DFT results

formula; space group; system; theory; remark; result
monazite-type strontium selenate (001) surface; -; t_film = 3.5 Å; HSE12s; doubtful: it includes the strain energy of another functional's geometry; surface energy per unit area 0.36 J m-2
BaTaRhO6; P312, No. 149; -; r2SCAN; -; "computed largest energy gap near the Fermi level 1.577 eV; computed highest occupied to lowest unoccupied eigenvalue gap 0.024 eV"
RuZn3 (100) surface; I4/mmm, No. 139; t_film = 3.7 Å; PBEsol; -; vacuum work function 3.90 eV
PbCd3S4; Pm, No. 6; As_S (next to 3 Cd), 1 out of 16; r2SCAN+rVV10; -; "total magnetic moment per cell 1 Bohr magnetons; largest single-site spin moment (m_max) 0.287 Bohr magnetons"
Ti3GeN2; P63/mmc; -; SG4; -; electronic density of states near the Fermi level (within about 0.4 eV) 0.455 states/eV per atom
SrMg2CrN4; Pmn21; (010) surface, 11.2 Å film; LDA+U; doubtful: it includes the strain energy of another functional's geometry; surface energy per unit area 1.18 J m-2
cubic perovskite sodium niobium oxide; -; -; HSE06+BSE; -; "Eb (lowest direct exciton) 0.399 eV; index of refraction n at a wavelength of 589 nm accounting for electron-hole attraction 2.462"
YScInN3; P2/m, No. 10; -; DD-RSH-CAM+SOC; -; "computed largest energy gap near the Fermi level 2.355 eV; computed highest occupied to lowest unoccupied eigenvalue gap 2.355 eV"